Simulation summary

| Compound | Symmetry | System | Functional | Median heat-carrier speed in the least thermally conductive direction [km s⁻¹] | τ_median of heat carriers along the axis of smallest κ [ps] |
|---|---|---|---|---|---|
| tetragonal PrBi2O4I | P4/mmm | at 300 K | r2SCAN | 1.7 | 33 |